DFT results

RbNpWO6 [Imma, No. 74] | DFT-r2SCAN | calculated band-gap energy 0.30 eV
Y2Ni3IrAs4 [P-4m2, No. 115] | DFT-r2SCAN | arsenic 4s occupation number per atom 1.6 | occupied As 4s band center relative to the Fermi level -12.32 eV | arsenic 4p occupation number per atom 3.7 | occupied As 4p band center relative to the Fermi level -4.88 eV
Ta3Ru4Zn [Pmmm, No. 47] | DFT-r2SCAN | net μ_spin (SOC) 0.00 μB per formula unit
CuSe2 (copper diselenide) [Pa-3, No. 205] | DFT-r2SCAN | CIELAB lightness L* 64 | CIE a* -7 | CIELAB b* -9 | C*ab 12
CsPbBrCl2 [P4/mbm] | r2SCAN+rVV10 | hull distance 11 meV/atom | cohesive energy 3.31 eV per atom | ρ_calc 4.56 g/cm^3 | energy of formation including the spin-orbit interaction -1.652 eV per atom
AgMnBrCl6 [C2, No. 5] | r2SCAN+U+rVV10 | hull distance 61 meV/atom | ρ_calc 2.92 g/cm^3
SrBeAs2 [Fmm2] | DFT-r2SCAN | solar-weighted absorptance of an optically thick sample 60 % | luminous transmittance of a 10 nm thick film 43 % | width of the energy range where the principal components of Re ε differ in sign 0.55 eV | mean ε2 over 800–2500 nm (interband only, no Drude term) 17
TiBe [Pm-3m, No. 221] | DFT-r2SCAN | bulk modulus B0 130 GPa
NaCa3Sb2H [Immm, No. 71] | r2SCAN+rVV10 | average electron effective mass 0.65 m_0
Ba2LaTi3O9 [Cmmm, No. 65] | r2SCAN+U | elastic stiffness C44 109 GPa | elastic stiffness C55 109 GPa | elastic stiffness C66 96.2 GPa
Na2PbGeBr6 [R3] | r2SCAN+SOC | VB spin splitting 8 meV | spin-splitting coefficient αVB 0.31 eV Å | energy separation of the spin-split conduction bands 110 meV | spin-splitting coefficient αCB 0.95 eV Å
CaAgBi2 [P4/mmm] | r2SCAN+rVV10 | enthalpy of formation -0.38 eV per atom
PdPtAgSb [F-43m, No. 216] | DFT-r2SCAN | CIELAB lightness L* 72 | CIE a* -10 | CIELAB b* -9 | C*ab 14
Fr3Ca2Cl7 [I4/mmm] | DFT-HSE06 | calculated lowest direct bandgap 6.39 eV | calculated band gap with SOC 6.25 eV | calculated Eg^dir (with SOC) 6.28 eV
Ca4N2Se [Cmcm, No. 63] | r2SCAN shifted to the HSE06 gap | a-axis refractive index at 589 nm 2.69 | real part of the refractive index for E ∥ b at 589 nm 2.70 | refractive index nc at 589 nm 2.71
Na4Pa3UN8 [R-3m, No. 166] | DFT-r2SCAN | Bader partial charge averaged over Na sites 0.84 e | Bader partial charge averaged over Pa sites 2.50 e | Bader partial charge averaged over U sites 2.35 e | Bader partial charge averaged over N sites -1.65 e